Computed values

Calculations on SiH2Cl2 at a reaction temperature of 150 °C with PBE-D3 yield a saddle energy on oxide of 0.39 eV, a reaction energy on oxide of -0.26 eV, a log10 of the selectivity for oxide of -4.93 and a log10 of the exposure that coats the hole, in Pa·s of 1.70.
Calculations on Si(C(C(F)(F)F)(C(F)(F)F)C(F)(F)F)Cl3, 300 °C with PBE-D3 yield a saddle energy on oxide of 0.95 eV, a reaction energy on oxide of -0.46 eV and a log10 of the slower surface's coated share of -3.36.
With PBE-D3, we obtain for SnEt3(NEt2), 120 °C a saddle energy on oxide of -0.66 eV, a reaction energy on oxide of -0.69 eV, a log10 of the selectivity for oxide of 8.91 and a log10 of the exposure that coats the hole, in Pa·s of 1.49.
With PBE-D3, we obtain for bis(dimethylamino)germane at 100 °C a saddle energy on oxide of -0.11 eV, a reaction energy on oxide of -0.44 eV, a log10 of the selectivity for oxide of 7.05 and a log10 of the slower surface's coated share of -6.35.
Calculations on Et3SnNMe2 at 300 °C with B3LYP-D3(BJ) yield a saddle energy on oxide of -0.62 eV and a reaction energy on oxide of -0.79 eV.
With B3LYP-D3(BJ), we obtain for tBu2Si(OMe)2 at 280 °C a saddle energy on oxide of 0.96 eV and a reaction energy on oxide of -0.44 eV.
Calculations on SiCl4 at a reaction temperature of 150 °C with PBE-D3 yield a saddle energy on oxide of 0.64 eV, a reaction energy on oxide of -0.38 eV, a log10 of the exposure that coats the hole, in Pa·s of 5.88 and a log10 of the slower surface's coated share of -3.50.
Calculations on SiH(NMe2)3, 180 °C with B3LYP-D3(BJ) yield a saddle energy on oxide of 0.24 eV and a reaction energy on oxide of -0.83 eV.
With B3LYP-D3(BJ), we obtain for SiMe(NMe2)3, 350 °C a saddle energy on oxide of 0.36 eV and a reaction energy on oxide of -0.87 eV.
Calculations on SiMe(NMe2)3, 260 °C with PBE-D3 yield a saddle energy on oxide of 0.34 eV, a reaction energy on oxide of -0.74 eV and a log10 of the selectivity for oxide of 7.53.